Compound  Space group  Theory  Remark  Result
monoclinic InSe₂  C2/m, no. 12  HSE06 with spin–orbit coupling  -  undoped thermopower at 600 K with ∇T along the direction of best electrical conduction -25 μV K⁻¹
monoclinic BiAsSe₃  P2₁/m, no. 11  HSE06 with spin–orbit coupling  -  undoped thermopower at 600 K with ∇T along the direction of best electrical conduction -12 μV K⁻¹; undoped thermopower at 900 K with ∇T along the direction of best electrical conduction 33 μV K⁻¹
tetragonal ThPSe  P4/nmm, no. 129  r²SCAN with spin–orbit coupling  The undoped crystal's own electrons and holes change the coefficient by 10 μV/K or more up to 10²¹ per cm³ at 300 K, up to 10²¹ at 600 K and up to 10²¹ at 900 K, and the second set's often at heavier doping and lower temperature too. Those values hang on the overlap, and on giving electrons and holes the same relaxation time. r2SCAN can close a real gap  intrinsic Seebeck coefficient along the a axis at 300 K 0 μV K⁻¹; intrinsic Seebeck coefficient along the a axis at 600 K 1 μV K⁻¹; intrinsic Seebeck coefficient along the a axis at 900 K 3 μV K⁻¹
rhombohedral Bi₂Se₂S  R3̄m, no. 166  r²SCAN with spin–orbit coupling  The undoped crystal's own electrons and holes change the coefficient by 10 μV/K or more up to 10¹⁸ per cm³ at 300 K, up to 10¹⁹ at 600 K and up to 10²⁰ at 900 K, and the second set's often at heavier doping and lower temperature too. Those values, of which some even have their sign reversed, hang on the gap, and on giving electrons and holes the same relaxation time. r2SCAN usually makes a gap too narrow. HSE06 gives these bands a gap of 0.13 eV  intrinsic Seebeck coefficient along the a axis at 900 K -51 μV K⁻¹
orthorhombic TaNiTe₅  Cmcm, no. 63  HSE06 with spin–orbit coupling  -  intrinsic Seebeck coefficient along the a axis at 300 K 1 μV K⁻¹; intrinsic Seebeck coefficient along the a axis at 600 K 2 μV K⁻¹; intrinsic Seebeck coefficient along the a axis at 900 K 4 μV K⁻¹
orthorhombic PtSiSb  Pbca, no. 61  r²SCAN with spin–orbit coupling  The undoped crystal's own electrons and holes change the coefficient by 10 μV/K or more up to 10¹⁸ per cm³ at 300 K, up to 10¹⁹ at 600 K and up to 10²⁰ at 900 K, and the second set's often at heavier doping and lower temperature too. Those values hang on the gap, and on giving electrons and holes the same relaxation time. HSE06 gives these bands a gap of 0.40 eV  intrinsic Seebeck coefficient along the c axis at 900 K 170 μV K⁻¹
open-framework elemental silicon (Si24)  -  r²SCAN with spin–orbit coupling  The undoped crystal's own electrons and holes change the coefficient by 10 μV/K or more up to 10¹⁹ per cm³ at 900 K, and the second set's often at heavier doping and lower temperature too. Those values hang on the gap, and on giving electrons and holes the same relaxation time. r2SCAN usually makes a gap too narrow. HSE06 gives these bands a gap of 1.03 eV  intrinsic Seebeck coefficient along the c axis at 600 K 9 μV K⁻¹; intrinsic Seebeck coefficient along the c axis at 900 K -67 μV K⁻¹
monoclinic SrYAuSe₃  P2₁/m, no. 11  r²SCAN with spin–orbit coupling  The undoped crystal's own electrons and holes change the coefficient by 10 μV/K or more up to 10¹⁹ per cm³ at 600 K and up to 10¹⁹ at 900 K, and the second set's often at heavier doping and lower temperature too. Those values, of which some even have their sign reversed, hang on the gap, and on giving electrons and holes the same relaxation time. r2SCAN usually makes a gap too narrow. HSE06 gives these bands a gap of 0.91 eV  undoped thermopower at 300 K with ∇T along the direction of best electrical conduction 0 μV K⁻¹
trigonal CaBe₂As₂  P3̄m1, no. 164  HSE06 with spin–orbit coupling  -  intrinsic Seebeck coefficient along the a axis at 600 K -108 μV K⁻¹
monoclinic GeIr₂Se₅  P2/m, no. 10  HSE06 with spin–orbit coupling  -  undoped thermopower at 600 K with ∇T along the direction of best electrical conduction -470 μV K⁻¹; undoped Seebeck coefficient along the second-best conducting direction at 600 K -495 μV K⁻¹; Seebeck coefficient α without doping (third most conductive axis, T = 600 K) 1066 μV K⁻¹
orthorhombic CuInZrS₃  Cmcm, no. 63  r²SCAN with spin–orbit coupling  The undoped crystal's own electrons and holes change the coefficient by 10 μV/K or more up to 10¹⁸ per cm³ at 600 K and up to 10¹⁹ at 900 K, and the second set's often at heavier doping and lower temperature too. Those values hang on the gap, and on giving electrons and holes the same relaxation time. r2SCAN usually makes a gap too narrow. HSE06 gives these bands a gap of 1.14 eV  intrinsic Seebeck coefficient along the c axis at 300 K 803 μV K⁻¹
tetragonal Ba₈Bi₄H₂O  I4/mmm, no. 139  r²SCAN with spin–orbit coupling  The undoped crystal's own electrons and holes change the coefficient by 10 μV/K or more up to 10¹⁸ per cm³ at 600 K and up to 10¹⁹ at 900 K, and the second set's often at heavier doping and lower temperature too. Those values hang on the gap, and on giving electrons and holes the same relaxation time. r2SCAN usually makes a gap too narrow  intrinsic S at 300 K -5 μV K⁻¹
triclinic Rb₂AgAsS₄  P1̄, no. 2  r²SCAN with spin–orbit coupling  -  intrinsic S at 900 K -775 μV K⁻¹
Ba2InGaS5  Cmc21  r²SCAN with spin–orbit coupling  -  intrinsic S at 900 K -836 μV K⁻¹
orthorhombic La₂CuAlS₅  Cmc2₁, no. 36  r²SCAN with spin–orbit coupling  -  intrinsic Seebeck coefficient along the a axis at 600 K -511 μV K⁻¹; thermoelectric power of the undoped crystal parallel to the b axis at 600 K 593 μV K⁻¹; intrinsic Seebeck coefficient along the c axis at 600 K -858 μV K⁻¹
orthorhombic trilead tetraoxide (Pb₃O₄)  Pbam, no. 55  r²SCAN with spin–orbit coupling  -  intrinsic Seebeck coefficient along the c axis at 600 K -37 μV K⁻¹